Sc$_2$Y$_2$Ge$_2$N (space group I4/mmm), (100)-oriented surface, film thickness 10.6 Å
functional: PBEsol
surface energy γ: 1.55 J m⁻²

NpAs$_2$ (space group P4/nmm), neutral V$_\text{Np}$ defect, periodic cell with 24 atoms
functional: r2SCAN
DOS within ~0.4 eV of E$_F$: 0.782 states/eV per atom
spin polarisation near the Fermi level: 33.67 %
largest local spin magnetic moment μ$_{spin}$: 3.052 Bohr magnetons

KCO$_2$H (space group Cmcm), (100)-oriented surface, film thickness 5.8 Å
functional: PBEsol
surface energy γ: 0.25 J m⁻²

VHfO$_4$ (space group P2$_1$/c), (001)-oriented surface, film thickness 4.9 Å
functional: HSE06
largest local spin magnetic moment μ$_{spin}$: 0.760 Bohr magnetons

Sn$_2$TaS$_3$Se$_3$ (space group P3m1), Br$_\text{Se}$ defect (site 1 of 3), dopant: Br, 8.33%
functional: rVV10
DOS within ~0.4 eV of E$_F$: 0.386 states/eV per atom

Al$_2$Mn (space group Fddd)
functional: PBEsol+SOC
DOS within ~0.2 eV of E$_F$: 0.385 states/eV per atom
largest local spin magnetic moment μ$_{spin}$: 1.160 Bohr magnetons
maximum absolute local orbital moment: 0.042 Bohr magnetons

Ga$_2$PdIrLa (space group P4/nmm), neutral V$_\text{Ga}$ defect (5-fold site), periodic cell with 30 atoms
functional: r2SCAN
DOS within ~0.4 eV of E$_F$: 0.603 states/eV per atom

Mo$_4$W$_8$V (space group R$\bar{3}$m), (10$\bar{1}$1)-oriented surface, film thickness 3.8 Å
functional: r2SCAN
mean nearest-neighbour (NN) spacing: 2.458 angstrom
slab thickness between the outermost nuclei: 2.771 angstrom
shortest interatomic distance: 2.321 angstrom

AgMg$_3$Ba$_2$ (space group R$\bar{3}$m), Zr$_\text{Ba}$ defect, 1 of 8 replaced
functional: r2SCAN
length of lattice vector a: 6.290 angstrom
lattice parameter c: 15.77 angstrom
mean dopant–neighbour distance over the 16 closest atoms: 3.592 angstrom
change in average atomic volume: -5.287 %

Mn$_3$Nb$_6$O$_{11}$ (space group P$\bar{3}$m1), neutral Ar$_\text{i}$ defect, pure-element reservoirs, 40-atom supercell
functional: r2SCAN+rVV10
remark: not the ground state; doubtful: it includes the strain energy of another functional's geometry
formation energy E$_f$: 5.16 eV

Sn$_3$Y$_2$Sb (space group I4$_1$/amd), In$_\text{Sn}$ defect (12-fold site), 1 of 12 replaced
functional: OFR2
DOS within ~0.4 eV of E$_F$: 0.403 states/eV per atom

ZnCaBa (space group I4mm), (100)-oriented surface, film thickness 13.5 Å
functional: r2SCAN
E$_{vac}$ − E$_F$: 2.72 eV